Calculated properties

intermetallic Ba2Pd4Sn3 (space group Cmce) | r2SCAN | states at Fermi level with spin-orbit coupling: 0.55 per eV per atom
Fe2Pd6Ge (iron palladium germanide) (space group Fmmm) | r2SCAN | field gradient Vzz (Fe): 2.79 ×10²¹ V/m² | field gradient's asymmetry (Fe): 0.23 | field gradient Vzz (Ge): 0.70 ×10²¹ V/m² | field gradient's asymmetry (Ge): 0.58 | quadrupole coupling size (Ge): 3.30 MHz | highest NQR line (Ge): 0.535 MHz
Cs4AuBrF2 (space group I4/mmm) | r2SCAN+rVV10 | calculated least direct gap: 3.31 eV | calculated band gap with spin-orbit coupling: 2.99 eV
intermetallic MgRu4Sn3 (space group I4/mmm) | r2SCAN | mean interband ε2 from 800 to 2500 nm: 5.2